Task: estimate the rev-vdW-DF2//r2SCAN+rVV10 result for the ligand transfer F* + Zn(C2H5)2 → C2H5* + ZnF(C2H5), which hands C2H5 to a top Al atom (originally bonded to 3 O and 3 F) on fluorinated α-Al2O3(0001), with 15.3 F per nm² (1.37 nm² cell) (remark: r2SCAN+rVV10 missed its lab check on barriers).
Answer: intrinsic barrier from the adsorbed state 1.68 eV, relative energy of the transition state, with the separated reactants as zero 1.33 eV, reverse activation energy from the adsorbed products 0.34 eV and effective barrier including desorption, defined as the largest rise from any state to a later state 2.20 eV

Q: What does r2SCAN with a full core hole give for an O atom (neighbours Ga at 1.84 Å (which has 4 O), Ga at 1.86 Å (5 O), Ga at 2.04 Å (5 O)) in Ga2O3 with an amorphous structure (quenched sample no. 5, free of defects, convolved with a 1 eV broadening function, energies calibrated on the observed peak of ZnO) (remark: not checked against measurements; a learned potential made the glass)?
A: The cross section at the 1st of 3 maxima in the O K-edge NEXAFS spectrum is 1.41 Mb, the maximum cross-section σ_max of O K-edge absorption peak 2 of 3 is 0.81 Mb and the O K-edge XAS peak height (absolute cross section, 3rd of 3 peaks) is 0.71 Mb.

Q: What does rev-vdW-DF2 give for the band of the symmetric Si-C stretch of CH3 bonded to Si (one mode per cell) at the reacting site after the step SiMe3Cl → SiMe3* + Cl* on adsorbate-free monoclinic HfO2(-111) (cell covering 1.3 square nanometres) (remark: not checked against measurements; the product may have lower forms)?
A: The IR intensity per cell from the dynamic dipole normal to the surface is 0.3 km/mol.

Task: estimate the r2SCAN+rVV10 on r2SCAN geometries result for one impact of a neutral 50 eV Ar atom on bare Ge(100) p(2x2) slab with tilted dimers (at normal incidence, aiming point 0.1 Å from the highest Ge atom, line of incidence 0.10 Å from surface Ge and 1.87 Å from Ge at a depth of 1.6 Å, substrate at 0 K, when the force on the projectile peaks) (remark: not checked against measurements; one trajectory, not a mean).
Answer: potential energy V (zero for the slab at rest with the projectile far away) 31.13 eV

Q: What does PBEsol on HSE06 geometries give for the nitrogen–aluminum complex (N_{O}–Al_{Si}) in sinoite (Si2N2O) (charge 0, spin 1, about C1 symmetry, nucleus: N with 3 Si at 1.70 to 1.73 Å, 2.71 Å from the atom with the most spin)?
A: The isotropic hyperfine parameter A_iso of ¹⁴N is 3.00 MHz, the ¹⁴N anisotropic hyperfine constant b (A∥ = a + 2b) is 1.94 MHz, the quadrupolar coupling constant CQ for nitrogen-14 is -1.64 MHz and the net spin within the atom's Voronoi cell is 0.074 electrons.

Task: estimate the HSE06 on r2SCAN+rVV10 geometries result for hexagonal 2H-MoS2 (P63/mmc) with Mo sites 4.17% occupied by Ti (7.7×10²⁰ dopants/cm³) (layered bulk, neutral dopants in a periodic supercell, undoped r2SCAN+rVV10 lattice parameters, without SOC) (remark: not checked against measurements).
Answer: energy of the K conduction valley above the CBM, undoped host 0.001 eV and change on doping of the K conduction-band valley energy relative to EC 0.008 eV

Q: What does RPBE//rev-vdW-DF2 give for SiH3CH3* → SiH2CH3* + H* on Cl-precovered, Si-terminated tetragonal WSi2(112) (8.0 Cl/nm²) (1.24 nm² of surface per periodic cell) (remark: the surface itself rearranges; the layer rearranges into a lower form than its reference; the layer has a lower arrangement that the search missed; counts from the reactant's rearranged layer; the top may be too high, as its layer is in a higher form than the reactant's; may include a further rebuilding of the surface; the reactant is unbound in this method, so this means little)?
A: The activation barrier relative to the adsorbed reactant is 2.64 eV.

Task: estimate the BEEF-vdW on rev-vdW-DF2 geometries result for an ordered monolayer of the phosphonic acid C11H25O3P (R-PO(OH)2 → RPO3H* + H*, R = undecyl, H* on a surface anion) on clean AlN(10-10) surface (molecular coverage 4.32 nm⁻², 2 per periodic cell) (remark: this kind of calculation missed its lab check; such changes were mostly too negative; protons moved, so the layer isn't quite the equation's product; the molecules pull a cation off the surface, and may etch it).
Answer: work function change upon coating (vacuum level shift, no band bending) -0.53 eV

Task: estimate the r2SCAN result for C_N point defect near the interface of a coherent Al0.25Ga0.75N epilayer on GaN(0001) (interface 1 (Al0.25Ga0.75N on Ga-polar GaN(0001)), 4.2 Å into the GaN) (remark: one site in one model; one charge is only metastable; the same calculation in HSE06 missed its lab check).
Answer: trap energy ET − EV for the +1/0 transition, with respect to the GaN valence band -0.12 eV

Q: What does rev-vdW-DF2 give for SiHCl3* → SiHCl2* + Cl* on Si-terminated RhSi(011) (MnP type, b < a < c) with 10.1 F nm⁻² preadsorbed (1.58 nm² of surface per periodic cell) (remark: this method missed its lab check on clean surfaces' barriers; the layer has a lower arrangement that the search missed; the surface itself rearranges; counts from the reactant's rearranged layer; the top may be too high, as its layer is in a higher form than the reactant's; may include a further rebuilding of the surface)?
A: The Ea,app (from the gas-phase reactant) is 1.44 eV.

Task: estimate the r2SCAN+rVV10 result for the reaction Ga-O + H2O → Ga-OH + H-O of one molecule with one Ga-O bond in amorphous-phase InGaZnO4 (one site chosen for a low-lying TS, bond length 1.91 Å, attacked Ga neighbors: 5 O, leaving O neighbors: 2 Ga + 1 In, angles to the bond: 104°, 105°) (remark: barely checked against measurements; a learned potential made the glass; other bonds change too; probably about 0.2 eV too low, to judge by coupled cluster on molecules; the search is unsure in glasses with a metal; includes the molecule's move from another atom, where it may react more easily; a higher saddle may lie on the way).
Answer: activation barrier ΔE‡ referenced to the molecule's most stable precursor state at the bond 0.87 eV

Task: estimate the r2SCAN result for an O vacancy with 2 N in place of 2 O beside it near the interface of Al2O3 on As-terminated In0.5Ga0.5As(001) (1.0 Å into amorphous Al2O3 from interface 1, the upper As-terminated In0.5Ga0.5As(001) face against Al2O3) (remark: one site in one model; one charge is only metastable; includes a wider rearrangement of the stack; its depth differs with its charge; the same calculation in HSE06 missed its lab check).
Answer: trap energy ET − EV for the 0/-1 transition, with respect to the In0.5Ga0.5As valence band 2.05 eV

Task: estimate the LAK on r2SCAN geometries result for Ce-doped Zn2SnO4 (P4122), 6.25% Ce_Zn, 1.5×10²¹ cm⁻³ (ordered array of neutral impurities, 4 nearest-neighbor O, pure host's r2SCAN lattice, local symmetry 2, spin-orbit coupling neglected) (remark: the same calculation in HSE06 missed its lab check).
Answer: rigid-band blue shift of the absorption edge of the undoped host at the same electron density 1.357 eV, optical effective mass of the undoped host in the rigid-band approximation at the same electron concentration 0.466 m_0 and bare plasma frequency ωp of the pristine host under rigid-band n-type doping to the same carrier density 2.14 eV

Q: What does r2SCAN give for an O atom (bonded to 3 In; 3.80 Å from the defect) at an O vacancy holding two H (charge 0; as two H on metals; the missing O was bonded to 2 In and 1 Ga; nearest metals Ga at 1.9 Å, In at 2.0 Å, In at 2.1 Å, In at 3.4 Å and In at 3.8 Å) in amorphous In-Ga oxide (In:Ga = 2:1) (remark: not checked against measurements; a learned potential made the glass; the structure isn't a minimum in HSE06; includes a lasting rearrangement of the glass; with the core hole its sign may differ)?
A: The O 1s BE shift (initial state only) vs. mean O BE of the defect-free film is -0.49 eV and the initial-state oxygen 1s core-electron binding energy minus that of the same atom without the defect is -0.18 eV.

Q: What does r2SCAN on HSE06 geometries give for silicon-site tantalum in 4H-SiC (4H polytype, charge -1, spin 1, on the quasi-cubic site of Si, about C3v symmetry, nucleus: C with 3 Si at 1.86 Å and 1 Ta at 2.21 Å, 2.21 Å from the atom with the most spin)?
A: The net spin within the atom's Voronoi cell is 0.042 electrons.

Q: What does r2SCAN+rVV10 on r2SCAN geometries give for an extra La atom in phosphosilicate glass with one P to eight Si (charge +1, mean over cells) (remark: not checked against measurements; the glass is a bond-switching model; a lower path may be missing)?
A: The overall barrier to travel 10 Å from the most stable position is 2.54 eV.